Im$\bar{3}$m Li(100)/Cmcm ZrSi(010) junction | r2SCAN+rVV10 | ideal work of separation: 1.74 J m⁻² | shortest nearest-neighbour distance across the interface: 2.48 angstrom | V$_{CPD}$: -1.59 eV
I4/mmm Gd$_{2}$BiO$_{2}$(103)/I4/mcm CuAl$_{2}$(101) junction | r2SCAN+rVV10 | ideal work of separation: 1.42 J m⁻² | shortest nearest-neighbour distance across the interface: 1.78 angstrom | V$_{CPD}$: -0.782 eV